DFT results

When Zn substituting for Si in alpha-silicon nitride (P31c) (on the 6c site with 4 N neighbours at a mean 1.73 Å) is calculated with hybrid DFT (HSE06) (remark: this charge state isn't settled), the distance from the Zn atom to its nearest neighbour, N (charge 0) is 1.88 Å, the displacement of the Zn atom from the lattice site (charge 0) is 0.03 Å, the distance from the Zn atom to its nearest neighbour, N (charge -1) is 1.89 Å, the displacement of the Zn atom from the lattice site (charge -1) is 0.05 Å, the distance from the Zn atom to its nearest neighbour, N (charge -2) is 1.92 Å and the displacement of the Zn atom from the lattice site (charge -2) is 0.04 Å.